Computed values

compound	system	method	remark	result
unmodified platinum (111)	ordered monolayer of the sulfonic acid C18H38O3S (R-SO3H → RSO3* + ½ H2, R = octadecyl)	optB88-vdW on rev-vdW-DF2 geometries	not checked against measurements; a small difference, which magnifies errors; at one density or more, includes a rearrangement of the surface	energy change per molecule added on taking the packing density from 3.75 to 4.28 per nm² (negative if energy is released) -3.6 eV; energy change per molecule added on taking the packing density from 4.28 to 5.00 per nm² (negative if energy is released) -1.5 eV
adsorbate-free rutile-type GeO2(110)	ordered monolayer of the carboxylic acid C9H18O2 (R-COOH → RCOO* + H*, R = octyl, H* on a surface anion)	r²SCAN+rVV10 on rev-vdW-DF2 geometries	not checked against measurements; sensitive to the slab's thickness; a small difference, which magnifies errors	energy change per molecule added on taking the packing density from 2.80 to 3.74 per nm² (negative if energy is released) -2.6 eV
bare rutile TiO2(110)	ordered monolayer of the sulfonic acid C8H18O3S (R-SO3H → RSO3* + H*, R = octyl, H* on a surface anion)	optB88-vdW on rev-vdW-DF2 geometries	not checked against measurements; sensitive to the slab's thickness; a small difference, which magnifies errors; at one density or more, not every molecule is bonded to the surface; at one density or more, protons moved, so the layer isn't quite the equation's product	energy change per molecule added on taking the packing density from 3.49 to 5.23 per nm² (negative if energy is released) -1.7 eV
hydroxylated monoclinic HfO2(-111) with 2.3 terminal and 2.3 bridging OH per nm²	ordered monolayer of the silanetriol C12H28O3Si (O-H* + R-Si(OH)3 → O-Si(OH)2R* + H2O, R = dodecyl)	BEEF-vdW on rev-vdW-DF2 geometries	not checked against measurements; the silanes aren't cross-linked; a small difference, which magnifies errors; at one density or more, protons moved, so the layer isn't quite the equation's product; at one density or more, includes a rearrangement of the surface	energy change per molecule added on taking the packing density from 2.29 to 4.58 per nm² (negative if energy is released) -0.1 eV